Calculations on an O atom (bonded to 3 In and 1 Zn; 3.27 Å from the defect) at an O vacancy (charge 0; the missing O was bonded to 1 In and 3 Zn; nearest metals In at 1.5 Å, Zn at 1.7 Å, Zn at 2.4 Å, Zn at 2.4 Å and In at 3.4 Å) in amorphous In-Zn oxide (In:Zn = 1:1) with LAK on r²SCAN geometries (remark: such values missed their lab check; a learned potential made the glass) yield a ¹⁷O NMR quadrupolar coupling parameter C_Q of 1.86 MHz. Calculations on the reaction Si-O-H* + HfCl4 → Si-O-HfCl3* + HCl (next cycle's ligand exchange; following O-H* + SiCl4 → O-SiCl3* + HCl and then O-SiCl3* + H2O → O-SiCl2(OH)* + HCl and then O-SiCl2(OH)* + H2O → O-SiCl(OH)2* + HCl and then O-SiCl(OH)2* + H2O → O-Si(OH)3* + HCl; the grafted Si is bonded to one O of the surface) on α-cristobalite SiO$_{2}$(101) surface with a single-silanol density of 4.9 nm⁻² (in-plane supercell area 1.63 nm²) with transition-state theory on ωB97M-V//r²SCAN+rVV10 (remark: r2SCAN+rVV10 missed its lab check on barriers) yield a log10(k/s⁻¹) from the adsorbed state at 100 °C of 0.9, a log10(k/s⁻¹) from the adsorbed state at 200 °C of 3.5, a log10(k/s⁻¹) from the adsorbed state at 300 °C of 5.1 and a log10(k/s⁻¹) from the adsorbed state at 400 °C of 6.3. Calculations on yttrium-site silicon in rhombohedral YOF (using elemental reference phases for the atomic chemical potentials) with r²SCAN with HSE06 band edges (remark: not checked against measurements) yield an E$_{form}$ (E$_{F}$ at midgap) of 3.71 eV and a stable charge state q at midgap E$_{F}$ of 1 e. With r²SCAN ΔSCF on r²SCAN+rVV10 geometries, we obtain for a Ru atom (in C8H10O2Ru; bonded to 6 C, and to 2 Ru of the surface) of the adsorbed product of the step Ru(dmbd)(CO)3 → Ru(dmbd)(CO)2* + CO* (dmbd = 2,3-dimethylbutadiene) on clean Ru(0001) (adsorption density 0.99 nm⁻²) (remark: its lab check passed, but had no case like this; the product may have lower forms; less sure for a transition metal in a compound) an E$_{B}$(Ru 3d5/2) (E$_{F}$ = 0, calibrated to one experimental line) of 280.09 eV, a Ru 3d5/2 CLS relative to the substrate component of 0.10 eV, a ΔBE_initial(Ru 3d5/2) vs. substrate peak of -0.23 eV and a Ru 3d5/2 final-state shift vs. the substrate line of 0.33 eV. Calculations on a surface Hf atom (bonded to 5 O and N, and to Cl of the adsorbate; 1.2 Å below the adsorbate-free surface's top heavy atom) beside the adsorbed product of the step N-H* + HfCl4 → N-HfCl3* + HCl on aminated monoclinic HfO2(001), with 3.8 bridging NH2 and 3.8 bridging OH per nm² (coverage 0.95 per nm²) with r²SCAN+rVV10 (remark: the surface is metastable, as it has a lower form; the product may have lower forms) yield a smallest bonded Hf–O distance of 1.96 Å, a maximum Hf–O bond length of 2.23 Å, a d_Hf-N of 2.18 Å and a Hf(surface)-Cl(adsorbate) bond distance of 2.78 Å. With DD-r²SCAN, we obtain for zirconium-site osmium in monoclinic ZrO$_{2}$ (P2$_{1}$/c) (ground-state structure at each charge state q) (remark: not checked against measurements) a defect relaxation volume for q = 0 of -0.6 Å³. With transition-state theory on ωB97M-V//r²SCAN+rVV10, we obtain for the reaction Mo(CO)5* + H2 → Mo(CO)5(H2) (which leaves the surface) on AlN(0001), with NH2 on three in four of the top Al atoms and NH3 on the rest, carrying the product of Mo(CO)6 → Mo(CO)5* + CO (1.00 nm² supercell, gas pressure 10 Pa) (remark: not checked against measurements; the polar slab has an unscreened field) an Arrhenius activation energy of the reaction from the adsorbed state at 250 °C of 0.92 eV, a log10 of the forward rate constant from the adsorbed state (s⁻¹) at 250 °C of 2.5, a log10(k_−1/s⁻¹) for the reverse step at 250 °C of 7.6 and a log10 of the reaction probability per impingement at T = 250 °C of -9.3. Calculations on interstitial Ga in a-SiCN:H with 21 at.% H (q = 0, average of the lowest-energy sites of the cells) with DFT-r2SCAN (remark: this method missed its lab check; the glass is a bond-switching model; the guest binds to a flaw of the glass in some cells) yield a nearest-neighbour distance from Ga of 1.98 Å. With optB88-vdW//r²SCAN+rVV10, we obtain for the reaction O-[C6H15Si]* + MoCl5 → O-MoCl4* + [C6H15Si]Cl at a full inhibitor layer of butyl(dimethylamino)dimethylsilane (bound by SiMe2(nBu)(NMe2) + H* → SiC6H15* + C2H7N; 2.7 per nm²) on amorphous Al$_{2}$O$_{3}$ with 7.2 OH/nm² (in-plane cell area 1.11 nm²) (remark: not checked against measurements; an unconfirmed saddle; one patch of a glass that a learned potential made; the slab has a lower form) an apparent barrier (transition state vs. separated reactants) of 1.01 eV and a barrier height measured from the adsorbed state of 1.84 eV. Calculations on the gas-phase dissociative electron attachment e⁻ + MeOCH2CH2OMe → CH3OCH2CH2OCH2⁻ + H (parent molecule: 1,2-dimethoxyethane) with ωB97M-V//ωB97X-D3(BJ) (remark: not checked against measurements) yield a thermochemical onset at 0 K of 3.94 eV. Calculations on the N dopant at the O site of amorphous In-Zn-O with cation ratio In:Zn = 1:2 (O site initially coordinated by four Zn (1.88, 1.92, 1.94, 2.12 Å), Fermi level at the CBM, chemical potentials from ½N$_{2}$ and ½O$_{2}$) with DD-PBE0 (remark: a learned potential made the glass; not checked against measurements, and a related check on crystals missed; a single hole may be bound too weakly; one site in one model) yield a charged-state formation energy (q = 0) of 4.63 eV. With r²SCAN+rVV10, we obtain for a free-standing wurtzite (P6_3mc) GaN(0001) slab with 6 cation layers (2×2 supercell, 3 Cl⁻ adsorbed on the positive surface and as many H⁺ on the negative surface per 35 Å² cell) (remark: not checked against measurements; sensitive to the arrangement of H; the k-mesh can miss a band edge) a bulk-referenced electron affinity (positive polarization face) of 5.69 eV and an electron affinity from the bulk CBM at the negative polar surface of 1.99 eV. With rev-vdW-DF2//r²SCAN+rVV10, we obtain for the reaction O-[C4H12NSi]* + MoO2Cl2 → O-MoOCl2(O[C4H12NSi])* at a full inhibitor layer of bis(dimethylamino)dimethylsilane (bound by SiMe2(NMe2)2 + H* → SiC4H12N* + C2H7N; 2.0 per nm²), less one molecule per cell, on β-Si$_{3}$N$_{4}$(0001) surface terminated with 6.0 OH nm⁻² and 6.0 NH nm⁻² (in-plane cell area 1.50 nm²) (remark: not checked against measurements; the slab has a lower form) an apparent barrier (transition state vs. separated reactants) of 1.49 eV, a barrier height measured from the adsorbed state of 2.25 eV and a reaction energy before product desorption, relative to the separated reactants of -0.36 eV. With PBE0-D3(BJ)//ωB97X-D3(BJ), we obtain for the reaction GeH(OH)(g) + e⁻ → Ge(OH)⁺(g) + H⁻(g) + e⁻ (remark: not checked against measurements) a thermochemical onset at 0 K of 9.08 eV. Calculations on the gas-phase oxidative addition Co(CO)3 + H2 → CoH2(CO)3 with r²SCAN-D4//ωB97X-D3(BJ) (remark: the same calculation in ωB97M-V missed its lab check on transition metals' reaction enthalpies; a species has a lower, rearranged form; the path may end in a higher isomer of the product) yield a molar reaction enthalpy Δ$_{r}$H at T = 298 K of 4.3 kJ mol⁻¹. Calculations on O atoms randomly occupying interstitial sites in Ni$_{2}$Al$_{3}$ (P$\bar{3}$m1) (3.0 defects per 100 lattice sites, starting position selected by DFT screening) with DFT-PBEsol (remark: the interstitials may not be on their most stable site; many interstitials left their starting site) yield a volumetric mass density of 4.86 g/cc and a volumetric strain with respect to the ideal crystal with an equal number of sites (error bar of at least 0.5 percentage points) of 1.7 %.